{"formula": "orthorhombic BaSe₃(001) surface", "sg": "#63", "case": "thickness t = 14.6 Å", "xc": "r2SCAN+D4", "γ_surf [J m-2]": 0.3}
{"formula": "orthorhombic Sr₂Sn₂Bi(110) surface", "sg": "#65", "case": "thickness t = 13.1 Å", "xc": "vdW-DF", "computed band-gap energy [eV]": 0.0}